According to DFT-r2SCAN, CsBeSi3P5 in #15 has a net magnetic moment μ of 0.00 μB/atom.
According to r²SCAN+rVV10, Pb3Se2S in Cmcm has a net magnetic moment μ of 0.00 μB/atom.
At the HSE06+D3 level, Mg3RuI8 in #164 shows a net magnetic moment μ of 0.00 μB/atom.
According to DFT-r2SCAN, K7La5H2O10 in #12 has a net magnetic moment μ of 0.00 μB/atom.
At the r²SCAN+rVV10 level, ordered Mg0.5Cd0.5Te in #33 shows a net magnetic moment μ of 0.00 μB/atom.
At the DFT-HSE06 level, Al15Ti8NbO40 in #6 (remark: the magnetic order is undecided) shows a net magnetic moment μ of 0.03 μB/atom.
According to DFT-r2SCAN, CeNb2C3 in #164 has a net magnetic moment μ of 0.00 μB/atom.
According to DFT-r2SCAN, KCu2O2 in I41/amd has a net magnetic moment μ of 0.20 μB/atom.